Computed values

## Ag₃GaTe₄ [I4̄2m], P substituting for Te, 1 out of 16
HSE06 results
DOS within ~0.4 eV of EF: 0.520 states/eV per atom

## TaZn3 [P63/mmc]
LDA results
DOS within ~0.4 eV of EF: 0.376 states/eV per atom

## (010)-oriented Y₃Ag₂Si₄ surface [C2/m], 6.3 Å thick film
PBEsol results
E_vac − EF: 3.94 eV

## La₂Au₄ZnGa₃ [P4̄m2], Cd substituting for Ga (5-fold site), 1 out of 12
HSE06 results
remark: doubtful
energy of substitution: 0.69 eV

## Ag3Al5 [P2/m], neutral Al vacancy (next to 4 Ag and 8 Al), 32-atom cell
r²SCAN results
DOS within ~0.4 eV of EF: 0.322 states/eV per atom

## In₄GaAs₅ [Cm]
r²SCAN results
unit cell dimension a: 7.380 Å
cell parameter along the b axis: 4.261 Å
cell parameter along the c axis: 17.58 Å

## (112̄0)-oriented CoCuSn₂ surface [P6̄m2], 10.0 Å thick film
r²SCAN results
remark: doubtful
γ_surf: 1.01 J/m2

## (101)-oriented Ti₅Ga₃ surface [I4/mcm], 11.1 Å thick film
r²SCAN results
remark: doubtful
γ_surf: 1.90 J/m2

## Cs3IrF6 [C2/m], neutral Cs vacancy (9-fold site), 30-atom cell, from the pure elements
r2SCAN+D3(BJ)-ATM results
remark: doubtful: it includes the strain energy of another functional's geometry
defect formation energy: 3.14 eV

## SrGaSi [I4₁md], neutral vacant Sr site, 30-atom supercell
PBEsol results
DOS within ~0.4 eV of EF: 0.386 states/eV per atom

## Y3PtAl3Ge2 [P-62m], neutral O interstitial, 27-atom cell
r²SCAN results
DOS within ~0.4 eV of EF: 0.358 states/eV per atom

## kotulskite (PdTe), (112̄0) face, 12.5 Å thick film
PET-OMAD-S (machine-learned potential) results
γ_surf: 0.63 J/m2

## Al4P2AsSb [P3m1]
OFR2 results
calculated largest spacing between adjacent energy levels near the Fermi level: 0.613 eV
calculated HOMO-LUMO energy gap ΔEHL: 0.613 eV

## InMn₂Rh₃ [P4/mmm]
PBEsol results
DOS within ~0.4 eV of EF: 0.658 states/eV per atom
DOS spin polarization near EF: 66.68 %
maximum local spin moment: 3.405 μ_B

## (100)-oriented InAl₂Sb₃ surface [C2], 6.7 Å thick film
HSE12 results
CBM depth below vacuum: 4.46 eV

## (110)-oriented γ-CuI surface [F4̄3m], 10.5 Å thick film
r²SCAN results
CBM depth below vacuum: 2.79 eV
measured: CuI (F-43m): electron affinity = 3 eV